Calculated properties

Task: estimate the MS2 result for TiHfS3Se [P3m1] (remark: doubtful: the gap is so narrow that the bands may be inverted).
Answer: electron effective mass 0.70 m0